Simulation summary

When F6MgMn (space group P312) is calculated with WC (remark: doubtful), the orientationally averaged effective hole mass (harmonic average) is 5.177 m0. When Au2MnPt9 (space group P4/mmm) (-1.5% isotropic strain within the (100) plane) is calculated with MACE-MPA-0 (machine-learned potential), the elastic strain energy is 4.479 meV/atom and the mean biaxial stress (tension positive) is -3.161 GPa.